A (001) slab of hafnium oxysulfide (P2₁3, No. 198) (5.6 Å thin film) was studied in MACE-MPA-0+D3(BJ) (machine-learned potential), where its specific surface energy equals 1.67 J m-2.
A (001) slab of diiron carbide (Pnnm, No. 58) (7.0 Å thin film) was studied in DFT-PBEsol, where its specific surface energy equals 2.97 J m-2.
The (110) surface of SiO2 (I-4) (18.5 Å film) was studied in PET-OMat-S+D3(BJ) (machine-learned potential), where its specific surface energy equals 1.70 J m-2. When SiO2 (amorphous) is measured, the mean surface energy is 0.27 J/m² (surface enthalpy).
The (010) surface of GeSiP2 (Cm) (3.5 Å film) was studied in PET-MAD-S 1.6 (machine-learned potential), where its specific surface energy equals 0.48 J m-2.
A (010) slab of hafnium zirconium nitride (HfZr₂N₃) (C2/m, No. 12) (14.4 Å thin film) was studied in optB88-vdW (remark: doubtful: it includes the strain energy of another functional's geometry), where its specific surface energy equals 3.05 J m-2.
A (112̄0) slab of ordered Zr₀.₅Ti₀.₅N (P6̄m2, No. 187) (6.1 Å thin film) was studied in SevenNet-0 (machine-learned potential), where its specific surface energy equals 2.05 J m-2.
Within DFT-PBE, a (001) slab of yttrium orthoniobate (P2/c, No. 13) (7.9 Å thin film) (remark: doubtful: it includes the strain energy of another functional's geometry) is found to have a specific surface energy of 0.82 J m-2.
A (100) slab of BSbO₄ (I4̄, No. 82) (4.8 Å thin film) was studied in MACE-MPA-0 (machine-learned potential), where its specific surface energy equals 0.99 J m-2.